Relaxed structures from a DFT study of Si on C's site near the interface of SiO2 on 4H-SiC(1-100)

They can include metastable forms and reference structures, such as a clean host or a free molecule. Learned potentials proposed many of the starting structures, and made any amorphous part.

A periodic cell (C79H4O69Si113, charge +2), relaxed in r2SCAN:
265
Lattice="12.3112 0 0 0 10.0772 0 -0.1149 0.7693 25.09" pbc="T T T"
C 4.628 7.195 0.143
Si 7.638 5.168 0.16
Si 4.549 5.283 0.153
C 7.787 7.073 0.18
C 1.513 7.188 0.224
H 3.059 10.035 0.164
Si 10.773 5.144 0.312
Si 1.505 5.3 0.291
C 10.762 7.036 0.339
C 6.095 4.582 1.044
Si 6.179 7.781 1.043
Si 0.003 2.66 1.134
Si 6.118 2.698 1.115
Si 3.054 2.793 1.105
C 9.18 4.548 1.103
Si 3.077 7.769 1.113
C 6.189 9.662 1.146
Si 9.216 2.704 1.182
C 0.012 4.544 1.157
C 3.056 4.683 1.176
Si -0.006 7.772 1.159
Si 9.236 7.773 1.18
C 3.066 9.638 1.189
C 12.258 9.647 1.176
C 9.22 9.661 1.155
Si 1.519 0.199 2.024
Si 4.615 0.21 2.009
C 1.553 2.094 2.024
C 4.574 2.109 2.001
C 7.671 2.091 2.022
Si 7.691 0.196 2.062
Si 10.746 0.193 2.075
C 10.769 2.089 2.054
C 6.166 7.125 2.847
Si 6.132 5.225 2.856
Si 9.205 5.222 2.882
Si 12.293 5.213 2.921
Si 3.064 5.26 2.931
C -0.013 7.109 2.922
C 3.069 7.147 2.911
C 9.229 7.116 2.925
Si 1.499 2.723 3.786
Si 4.603 2.722 3.783
Si 7.705 2.713 3.765
Si 10.76 2.714 3.809
C 1.523 4.603 3.832
C 4.602 4.604 3.8
C 7.673 4.601 3.778
C 10.747 4.6 3.804
Si 7.688 7.748 3.79
Si 10.764 7.741 3.821
Si 1.522 7.757 3.803
Si 4.617 7.758 3.775
C 1.513 9.645 3.811
C 7.695 9.631 3.826
C 10.755 9.628 3.839
C 4.613 9.652 3.802
C 6.175 2.082 4.625
Si -0.02 0.187 4.716
Si 3.059 0.168 4.7
Si 6.154 0.179 4.695
Si 9.224 0.186 4.721
C -0.016 2.088 4.711
C 3.06 2.079 4.707
C 9.229 2.086 4.703
Si 4.603 5.236 5.564
Si 10.742 5.239 5.582
Si 1.469 5.264 5.588
Si 7.707 5.262 5.551
C 1.488 7.127 5.586
C 4.603 7.12 5.567
C 7.707 7.125 5.563
C 10.754 7.124 5.598
Si 6.366 2.818 6.326
Si 2.781 2.84 6.393
C 6.169 4.665 6.44
Si 9.257 2.714 6.478
Si 12.233 2.72 6.482
C 9.22 4.601 6.477
C 12.266 4.604 6.5
C 3.025 4.664 6.489
Si 3.036 7.697 6.47
Si 6.167 7.699 6.455
Si 9.222 7.753 6.485
Si 12.274 7.752 6.501
C -0.03 9.637 6.496
C 3.011 9.563 6.463
C 6.178 9.563 6.456
C 9.227 9.637 6.497
Si 4.625 2.053 7.331
C 1.435 2.079 7.388
C 7.74 2.079 7.352
C 10.755 2.089 7.411
Si 4.599 9.966 7.362
Si 1.501 10.25 7.383
Si 7.686 10.253 7.367
Si 10.753 10.268 7.404
Si 6.134 5.235 8.241
C 6.14 7.115 8.25
Si 3.022 5.246 8.306
Si 9.208 5.237 8.263
Si 12.248 5.238 8.291
C 3.047 7.12 8.28
C 9.206 7.13 8.266
C 12.267 7.129 8.29
Si 7.671 2.719 9.122
C 7.652 4.597 9.105
C 7.673 9.643 9.148
Si 1.445 2.712 9.17
Si 10.74 2.723 9.205
C 1.473 4.594 9.171
C 10.718 4.612 9.219
C 4.592 4.677 9.223
Si 4.613 7.685 9.187
Si 1.501 7.751 9.17
Si 7.671 7.752 9.159
Si 10.722 7.755 9.194
C 4.585 9.549 9.18
C 1.494 9.643 9.169
C 10.75 9.645 9.184
Si 4.529 2.854 9.377
C 2.997 2.049 9.992
C 6.109 2.066 9.979
C 9.184 2.083 10.035
Si 3.049 10.215 10.042
Si 6.12 10.244 10.012
C -0.04 2.105 10.143
Si -0.037 10.278 10.11
Si 9.21 10.276 10.062
Si 1.462 5.248 10.95
Si 7.637 5.243 10.859
C 1.506 7.137 10.948
C 7.668 7.139 10.944
Si 10.708 5.267 11.035
C 4.651 7.122 10.981
C 10.701 7.158 11.001
Si 4.63 5.261 11.061
Si 2.983 2.712 11.699
Si 6.042 2.69 11.775
Si 9.203 2.694 11.806
C 3.011 4.597 11.783
C 9.108 4.567 11.788
Si 3.088 7.71 11.813
Si -0.046 7.772 11.831
C 3.057 9.579 11.823
C 6.126 9.683 11.783
C 9.21 9.697 11.849
C 6.197 4.556 11.879
Si 6.169 7.808 11.861
Si 9.166 7.819 11.891
C -0.033 9.635 11.9
Si -0.044 2.765 11.972
C 12.247 4.658 11.951
C 4.492 2.095 12.628
C 1.572 2.05 12.718
C 7.606 2.11 12.656
C 10.706 2.09 12.746
Si 1.546 10.219 12.733
Si 4.577 10.276 12.686
Si 7.643 10.318 12.697
Si 10.747 10.291 12.821
O 8.692 4.936 13.165
O 3.254 6.936 13.262
O 12.222 7.114 13.328
Si 2.961 5.348 13.503
O 6.379 7.488 13.479
O 8.964 7.556 13.517
Si 7.149 4.462 13.552
Si 0.049 5.518 13.648
H 10.628 2.479 13.772
O 7.283 2.828 13.882
O 2.103 2.527 14.005
H 4.621 9.814 14.087
Si 3.751 2.78 14.186
O 1.531 5.248 14.225
O 1.718 9.698 14.247
O 7.603 9.712 14.207
O 3.985 4.409 14.353
Si 7.652 8.081 14.366
O 10.811 9.814 14.38
O 11.341 5.092 14.814
O 6.623 5.106 14.889
O 4.22 2.072 15.524
Si 1.751 8.983 15.702
O 2.786 7.727 15.765
O 7.64 7.794 15.949
Si 11.176 9.397 15.918
O 0.223 8.504 15.977
Si 11.32 4.681 16.386
Si 6.104 5.156 16.427
O 11.005 3.094 16.457
O 5.073 6.406 16.476
O 9.94 8.655 16.608
O 11.502 0.611 16.808
O 2.271 10.091 16.774
Si 3.981 7.519 16.861
Si 4.198 2.83 16.966
O 5.487 3.778 17.001
O 2.952 3.852 17.091
O 0.45 4.929 17.121
O 10.125 5.462 17.117
O 4.613 9.02 17.12
O 7.433 5.261 17.28
Si 8.495 8.34 17.263
Si 11.688 2.033 17.476
O 0.929 2.421 17.705
Si 1.525 3.924 17.831
Si 3.575 10.139 17.756
O 4.159 1.562 17.972
Si 8.801 5.531 18.045
O 7.762 9.635 17.958
O 3.244 7.086 18.24
O 8.663 7.141 18.373
O 11.028 2.15 18.938
O 8.899 4.362 19.179
O 3.167 9.577 19.22
O 1.796 4.335 19.367
Si 8.021 10.201 19.492
Si 3.328 7.998 19.581
O 9.597 9.784 19.596
O 7.894 1.778 19.783
O 4.816 7.766 20.16
Si 8.567 3.23 20.328
O 11.693 8.139 20.341
Si 11.285 2.151 20.538
O 2.089 7.578 20.503
O 7.024 9.308 20.47
Si 10.679 9.367 20.717
Si 1.202 4.328 20.867
O 0.208 3.065 21.028
O 11.547 10.703 21.036
O 9.908 2.769 21.12
O 0.379 5.719 21.079
Si 0.603 7.325 21.073
Si 6.124 8.058 21.054
O 6.95 6.665 21.221
O 7.783 4.156 21.45
O 2.449 4.136 21.928
O 9.674 8.978 21.923
Si 7.802 5.631 22.143
O 9.244 6.412 22.355
O 5.529 8.328 22.534
O 0.604 7.894 22.581
Si 9.376 7.889 23.035
O 2.956 8.946 23.094
Si 2.761 4.503 23.465
Si 1.424 8.791 23.618
Si 4.494 8.925 23.589
O 4.111 5.416 23.743
O 7.305 5.469 23.7
O 0.805 10.311 23.676
O 4.974 10.493 23.728
O 7.662 0.908 23.845
O 10.523 0.87 23.869
O 1.479 5.42 23.893
O 8.013 8.257 23.899
H 10.73 5.489 23.997
O 10.644 8.142 24.033
Si 12.011 1.044 24.536
Si 6.183 1.122 24.53
Si 9.095 1.212 24.564
O 2.878 3.263 24.559
O 5.963 2.731 24.732
O -0.062 2.663 24.754
O 9.122 2.835 24.776

A periodic cell (C79H4O69Si113, charge +2, net moment 2 μB), relaxed in r2SCAN:
265
Lattice="12.3112 0 0 0 10.0772 0 -0.1149 0.7693 25.09" pbc="T T T"
C 4.619 7.196 0.143
Si 7.625 5.164 0.159
Si 4.537 5.284 0.153
C 7.78 7.071 0.174
C 1.5 7.189 0.225
H 3.051 10.035 0.163
Si 10.754 5.14 0.314
Si 1.491 5.3 0.29
C 10.749 7.034 0.337
C 6.083 4.583 1.044
Si 6.168 7.783 1.047
Si 6.102 2.699 1.117
Si 12.296 2.659 1.123
Si 3.037 2.792 1.1
C 9.162 4.547 1.108
Si 3.066 7.77 1.115
C 6.177 9.663 1.148
Si 9.198 2.703 1.194
C -0.004 4.546 1.153
C 3.044 4.684 1.174
Si 9.222 7.778 1.188
Si 12.293 7.775 1.162
C 3.054 9.638 1.188
C 12.241 9.648 1.173
C 9.204 9.662 1.16
Si 1.503 0.201 2.02
Si 4.601 0.211 2.011
C 1.529 2.095 2.001
C 4.56 2.109 1.997
C 7.648 2.091 2.041
Si 7.674 0.197 2.071
Si 10.733 0.195 2.077
C 10.751 2.09 2.054
C 6.159 7.126 2.848
Si 6.12 5.225 2.858
Si 9.194 5.222 2.887
Si 12.283 5.213 2.92
Si 3.051 5.26 2.93
C 3.061 7.148 2.911
C 9.219 7.117 2.928
C 12.287 7.111 2.922
Si 1.487 2.717 3.766
Si 4.577 2.722 3.78
Si 7.689 2.718 3.784
Si 10.748 2.714 3.811
C 1.511 4.603 3.824
C 4.593 4.604 3.799
C 7.66 4.602 3.786
C 10.735 4.601 3.804
Si 7.677 7.749 3.796
Si 10.756 7.743 3.825
Si 1.512 7.758 3.803
Si 4.609 7.759 3.776
C 1.501 9.644 3.807
C 7.682 9.634 3.833
C 10.743 9.63 3.841
C 4.603 9.653 3.803
Si 3.044 0.173 4.693
Si 6.138 0.178 4.706
Si 9.214 0.187 4.728
Si 12.282 0.189 4.715
C 3.023 2.082 4.66
C 6.143 2.082 4.657
C 9.213 2.088 4.711
C 12.281 2.089 4.703
Si 4.596 5.237 5.565
Si 10.742 5.239 5.585
Si 1.47 5.262 5.586
Si 7.705 5.266 5.557
C 1.487 7.127 5.584
C 4.604 7.122 5.567
C 7.704 7.129 5.568
C 10.751 7.125 5.6
Si 2.801 2.826 6.355
Si 6.374 2.832 6.352
Si 9.256 2.717 6.486
Si 12.238 2.717 6.477
C 9.218 4.603 6.482
C 12.265 4.603 6.497
C 3.022 4.664 6.48
C 6.166 4.666 6.45
Si 3.036 7.696 6.468
Si 6.164 7.702 6.462
Si 9.223 7.754 6.49
Si 12.275 7.752 6.501
C 3.012 9.562 6.46
C 6.175 9.569 6.464
C 9.224 9.639 6.503
C 12.279 9.637 6.495
Si 4.591 2.054 7.332
C 1.438 2.079 7.371
C 7.733 2.08 7.369
C 10.755 2.09 7.412
Si 4.59 9.966 7.373
Si 1.502 10.25 7.379
Si 7.685 10.254 7.378
Si 10.755 10.269 7.406
Si 3.039 5.236 8.3
Si 6.149 5.24 8.253
Si 9.219 5.238 8.271
Si 12.262 5.235 8.289
C -0.033 7.127 8.289
C 3.062 7.115 8.278
C 6.154 7.116 8.255
C 9.216 7.13 8.27
Si 7.691 2.718 9.147
C 7.667 4.597 9.116
Si 1.473 2.71 9.15
Si 10.758 2.722 9.206
C 1.49 4.592 9.165
C 10.733 4.612 9.22
C 4.614 4.671 9.225
Si 1.515 7.747 9.167
Si 4.627 7.683 9.192
Si 7.684 7.753 9.167
Si 10.736 7.755 9.196
C 4.602 9.546 9.186
C 1.508 9.64 9.166
C 7.685 9.644 9.157
C 10.762 9.645 9.186
Si 4.607 2.845 9.387
C 3.034 2.046 9.966
C 6.149 2.066 10.024
C 9.208 2.084 10.047
Si 3.064 10.21 10.04
Si 6.136 10.246 10.027
C -0.013 2.103 10.133
Si -0.02 10.275 10.107
Si 9.225 10.277 10.07
Si 1.483 5.244 10.944
Si 7.656 5.242 10.872
C 1.524 7.133 10.945
Si 10.725 5.266 11.036
C 4.67 7.119 10.985
C 7.685 7.139 10.951
C 10.717 7.157 11.002
Si 4.655 5.256 11.068
Si 3.022 2.711 11.685
Si 6.083 2.683 11.8
Si 9.225 2.692 11.823
C 3.032 4.594 11.78
C 9.129 4.566 11.798
Si 3.105 7.705 11.813
Si -0.028 7.769 11.829
C 3.075 9.575 11.823
C 6.146 9.681 11.796
C 6.219 4.554 11.896
C -0.043 4.656 11.946
Si 6.186 7.807 11.869
Si 9.183 7.82 11.897
C -0.015 9.631 11.898
C 9.227 9.697 11.856
Si -0.018 2.764 11.958
C 4.516 2.091 12.632
C 1.597 2.046 12.701
C 7.632 2.113 12.684
C 10.739 2.088 12.746
Si 1.565 10.215 12.727
Si 4.595 10.272 12.692
Si 7.664 10.32 12.713
Si 10.768 10.29 12.822
O 8.715 4.943 13.173
O 3.267 6.931 13.263
O 12.241 7.11 13.327
Si 2.977 5.343 13.502
O 6.395 7.484 13.485
O 8.981 7.555 13.522
Si 7.176 4.463 13.571
Si 0.067 5.514 13.645
H 10.671 2.478 13.773
O 7.322 2.836 13.917
O 2.121 2.528 13.982
H 4.63 9.81 14.093
Si 3.768 2.776 14.182
O 1.547 5.242 14.225
O 1.728 9.704 14.246
O 7.621 9.706 14.219
O 4.002 4.405 14.353
Si 7.668 8.075 14.372
O 10.826 9.814 14.38
O 11.354 5.088 14.807
O 6.646 5.119 14.903
O 4.216 2.068 15.527
Si 1.759 8.987 15.7
O 2.795 7.733 15.763
Si 11.186 9.398 15.918
O 7.653 7.785 15.955
O 0.233 8.505 15.977
Si 11.321 4.68 16.38
Si 6.108 5.161 16.433
O 11.008 3.092 16.456
O 5.075 6.409 16.482
O 9.949 8.659 16.611
O 11.512 0.611 16.811
O 2.276 10.096 16.774
Si 3.984 7.523 16.864
Si 4.198 2.833 16.965
O 5.488 3.779 16.996
O 2.953 3.857 17.092
O 0.448 4.931 17.12
O 10.119 5.458 17.103
O 4.616 9.024 17.128
O 7.423 5.268 17.309
Si 8.506 8.339 17.266
Si 11.691 2.034 17.476
O 0.931 2.425 17.707
Si 1.525 3.929 17.83
Si 3.576 10.144 17.758
O 4.16 1.568 17.976
Si 8.806 5.533 18.048
O 7.764 9.632 17.958
O 3.241 7.091 18.241
O 8.681 7.143 18.379
O 11.028 2.15 18.938
O 8.913 4.363 19.181
O 3.162 9.582 19.222
O 1.793 4.343 19.366
Si 8.018 10.203 19.49
Si 3.322 8.003 19.581
O 9.594 9.79 19.599
O 7.891 1.781 19.779
O 4.808 7.771 20.164
Si 8.567 3.231 20.325
O 11.689 8.142 20.338
Si 11.283 2.152 20.538
O 2.083 7.582 20.504
O 7.02 9.311 20.469
Si 10.677 9.37 20.717
Si 1.198 4.332 20.865
O 0.205 3.068 21.026
O 11.545 10.705 21.039
O 9.904 2.766 21.121
O 0.372 5.722 21.078
Si 0.597 7.327 21.072
Si 6.117 8.063 21.055
O 6.941 6.669 21.224
O 7.778 4.157 21.444
O 2.445 4.143 21.925
O 9.672 8.977 21.923
Si 7.793 5.63 22.14
O 9.236 6.412 22.351
O 5.524 8.337 22.537
O 0.591 7.895 22.581
Si 9.368 7.886 23.029
O 2.944 8.947 23.096
Si 2.753 4.507 23.462
Si 1.412 8.792 23.618
Si 4.483 8.928 23.59
O 4.102 5.421 23.742
O 7.299 5.467 23.697
O 0.787 10.311 23.674
O 4.957 10.498 23.732
O 7.646 0.902 23.844
O 10.501 0.867 23.87
O 1.469 5.421 23.892
O 8.009 8.258 23.902
H 10.704 5.488 23.997
O 10.63 8.143 24.039
Si 11.991 1.044 24.533
Si 6.169 1.123 24.532
Si 9.075 1.211 24.568
O 2.87 3.265 24.552
O -0.094 2.665 24.74
O 5.959 2.732 24.735
O 9.091 2.833 24.787

A periodic cell (C79H4O69Si113), relaxed in r2SCAN:
265
Lattice="12.3112 0 0 0 10.0772 0 -0.1149 0.7693 25.09" pbc="T T T"
C 4.614 7.196 0.148
Si 7.631 5.172 0.174
Si 4.539 5.283 0.163
C 7.768 7.076 0.193
C 1.501 7.188 0.228
H 3.05 10.032 0.165
Si 10.761 5.152 0.324
Si 1.49 5.298 0.3
C 10.751 7.042 0.351
C 6.084 4.581 1.042
Si 6.171 7.778 1.046
Si 6.106 2.696 1.118
Si 12.297 2.656 1.121
Si 3.036 2.786 1.104
C 9.166 4.547 1.103
Si 3.065 7.767 1.123
C 6.176 9.661 1.149
Si 9.204 2.702 1.186
C -0.004 4.542 1.153
C 3.044 4.68 1.173
Si 9.225 7.765 1.18
Si 12.288 7.767 1.165
C 3.053 9.635 1.19
C 12.241 9.644 1.173
C 9.204 9.658 1.159
Si 1.503 0.2 2.023
Si 4.602 0.209 2.015
C 1.523 2.091 1.987
C 4.561 2.107 1.99
C 7.659 2.09 2.02
C 10.752 2.087 2.049
Si 7.679 0.195 2.07
Si 10.732 0.192 2.079
C 6.157 7.122 2.847
Si 6.12 5.221 2.865
Si 9.194 5.219 2.892
Si 12.286 5.208 2.926
Si 3.051 5.254 2.938
C 3.061 7.143 2.912
C 9.22 7.114 2.928
C 12.289 7.108 2.923
Si 1.494 2.709 3.761
Si 4.579 2.711 3.785
Si 7.687 2.708 3.772
Si 10.749 2.709 3.814
C 1.509 4.6 3.821
C 4.593 4.6 3.798
C 7.662 4.598 3.78
C 10.735 4.597 3.802
Si 7.68 7.744 3.794
Si 10.755 7.738 3.822
Si 1.512 7.756 3.807
Si 4.611 7.757 3.78
C 1.5 9.64 3.805
C 4.603 9.65 3.802
C 7.683 9.629 3.829
C 10.743 9.626 3.839
C 3.007 2.082 4.63
C 6.163 2.082 4.62
Si 3.045 0.18 4.693
Si 6.141 0.183 4.703
Si 9.214 0.185 4.725
Si 12.283 0.188 4.713
C 9.214 2.084 4.705
C 12.281 2.087 4.698
Si 4.595 5.228 5.572
Si 10.742 5.232 5.587
Si 1.479 5.255 5.591
Si 7.697 5.255 5.56
C 1.487 7.125 5.583
C 4.604 7.117 5.566
C 7.703 7.122 5.565
C 10.751 7.121 5.599
Si 6.341 2.797 6.339
Si 2.833 2.798 6.353
C 6.166 4.658 6.444
Si 9.247 2.707 6.49
Si 12.245 2.709 6.482
C 9.217 4.598 6.479
C 12.265 4.599 6.494
C 3.017 4.662 6.474
Si 3.038 7.7 6.468
Si 6.164 7.702 6.46
Si 12.277 7.75 6.496
Si 9.22 7.75 6.485
C 3.015 9.563 6.46
C 6.173 9.565 6.462
C 9.223 9.635 6.5
C 12.279 9.634 6.494
Si 4.592 2.078 7.332
C 1.431 2.079 7.365
C 7.736 2.079 7.361
C 10.753 2.089 7.406
Si 4.595 9.994 7.371
Si 1.506 10.257 7.374
Si 7.68 10.257 7.372
Si 10.754 10.27 7.399
Si 3.051 5.223 8.297
Si 6.135 5.223 8.25
Si 9.212 5.229 8.266
Si 12.265 5.228 8.284
C -0.033 7.123 8.288
C 3.063 7.11 8.278
C 6.151 7.109 8.254
C 9.213 7.125 8.268
Si 1.487 2.696 9.146
Si 7.67 2.704 9.143
C 7.662 4.59 9.115
Si 10.755 2.715 9.201
C 1.492 4.586 9.164
C 10.732 4.608 9.217
C 4.614 4.663 9.243
Si 1.518 7.745 9.162
Si 4.626 7.686 9.19
Si 7.678 7.75 9.162
Si 10.734 7.752 9.188
C 4.6 9.546 9.186
C 1.507 9.636 9.165
C 7.681 9.64 9.157
C 10.759 9.642 9.183
Si 4.6 2.8 9.34
C 3.022 2.045 10.003
C 9.203 2.082 10.044
Si 3.065 10.22 10.039
Si 6.13 10.257 10.029
C -0.014 2.101 10.131
C 6.148 2.068 10.06
Si -0.02 10.275 10.098
Si 9.22 10.277 10.062
Si 1.488 5.237 10.938
Si 7.649 5.233 10.87
C 1.524 7.13 10.945
Si 10.722 5.259 11.027
C 4.668 7.115 10.991
C 7.682 7.135 10.952
C 10.715 7.153 11
Si 4.654 5.245 11.055
Si 3.011 2.698 11.689
Si 6.091 2.672 11.801
Si 9.214 2.686 11.821
C 3.029 4.589 11.789
C 9.128 4.564 11.794
Si 3.106 7.703 11.813
Si -0.027 7.767 11.821
C 3.071 9.572 11.828
C 6.145 9.678 11.802
C 6.219 4.55 11.909
C -0.045 4.652 11.943
Si 6.182 7.806 11.866
Si 9.18 7.818 11.889
C -0.016 9.629 11.896
C 9.223 9.695 11.855
Si -0.016 2.756 11.957
C 4.513 2.091 12.647
C 1.597 2.051 12.717
C 7.627 2.118 12.699
C 10.736 2.087 12.741
Si 1.563 10.224 12.721
Si 4.591 10.274 12.691
Si 7.66 10.329 12.713
Si 10.765 10.29 12.808
O 8.719 4.952 13.17
O 3.259 6.93 13.269
O 12.239 7.109 13.325
Si 2.975 5.337 13.494
O 6.397 7.484 13.49
O 8.987 7.559 13.524
Si 7.183 4.456 13.569
Si 0.07 5.51 13.63
H 10.664 2.473 13.768
O 2.112 2.516 14.022
O 7.355 2.847 13.953
H 4.625 9.804 14.092
Si 3.759 2.774 14.181
O 1.544 5.243 14.229
O 1.714 9.71 14.248
O 7.626 9.709 14.224
O 3.993 4.406 14.369
Si 7.671 8.079 14.362
O 10.827 9.819 14.379
O 11.359 5.093 14.807
O 6.668 5.129 14.909
O 4.213 2.074 15.537
Si 1.756 8.998 15.693
O 2.794 7.745 15.765
Si 11.187 9.407 15.909
O 7.66 7.791 15.954
O 0.233 8.512 15.989
Si 11.318 4.687 16.373
Si 6.11 5.17 16.423
O 11.005 3.099 16.462
O 5.078 6.422 16.476
O 9.956 8.671 16.618
O 11.512 0.618 16.811
O 2.273 10.102 16.776
Si 3.988 7.535 16.855
Si 4.195 2.845 16.961
O 5.482 3.794 17.001
O 2.95 3.87 17.103
O 0.437 4.938 17.133
O 10.108 5.46 17.093
O 4.618 9.037 17.126
O 7.406 5.282 17.333
Si 8.509 8.347 17.26
Si 11.691 2.04 17.476
O 0.93 2.432 17.711
Si 1.521 3.938 17.834
Si 3.576 10.156 17.754
O 4.154 1.581 17.981
Si 8.802 5.54 18.046
O 7.769 9.637 17.964
O 3.249 7.1 18.235
O 8.689 7.151 18.377
O 11.031 2.153 18.94
O 8.919 4.367 19.178
O 3.166 9.59 19.219
O 1.793 4.348 19.371
Si 8.021 10.206 19.498
Si 3.329 8.01 19.576
O 9.598 9.799 19.604
O 7.894 1.788 19.783
O 4.817 7.779 20.152
Si 8.569 3.243 20.33
O 11.694 8.152 20.339
Si 11.285 2.157 20.541
O 2.086 7.583 20.489
O 7.019 9.317 20.473
Si 10.675 9.373 20.73
Si 1.2 4.341 20.873
O 0.206 3.075 21.025
O 11.547 10.711 21.04
O 9.907 2.776 21.12
O 0.372 5.73 21.072
Si 0.603 7.336 21.075
Si 6.117 8.067 21.065
O 6.938 6.671 21.224
O 7.781 4.172 21.442
O 2.446 4.152 21.928
O 9.667 8.978 21.923
Si 7.801 5.645 22.153
O 9.241 6.426 22.34
O 5.505 8.334 22.532
O 0.61 7.902 22.575
Si 9.374 7.895 23.052
O 2.943 8.957 23.099
Si 2.754 4.515 23.474
Si 1.413 8.794 23.635
Si 4.479 8.927 23.606
O 4.104 5.426 23.741
O 7.306 5.475 23.702
O 0.783 10.311 23.671
O 4.967 10.494 23.727
O 7.649 0.904 23.845
O 10.5 0.858 23.865
O 1.469 5.428 23.89
O 8 8.248 23.89
H 10.707 5.502 24.006
O 10.653 8.134 24.024
Si 11.987 1.039 24.541
Si 6.173 1.12 24.541
O 2.87 3.266 24.547
Si 9.079 1.207 24.576
O -0.102 2.662 24.731
O 5.958 2.731 24.727
O 9.107 2.832 24.774
